Calculations on wurtzite-type AlN with zinc substituted on 8.33% and silicon on 8.33% of the cation sites ((0001) film, +3% epitaxial strain, one Al40Zn4Si4N48 SQS supercell) with GGA-PBEsol (remark: the same calculation in HSE06 missed its lab check) yield a calculated electronic band gap (counting any defect levels) of 2.76 eV.

With r2SCAN+rVV10, we obtain for Si-doped monoclinic Hf0.5Zr0.5O2 (P21/c) with 6.25% of cation sites substituted (lattice-matched to the polar phase's (001) plane under +2% biaxial strain, own minimum-energy orientation, cation disorder from a single Hf15Zr15Si2O64 SQS) (remark: not checked against measurements) a calculated electronic band gap (counting any defect levels) of 4.43 eV.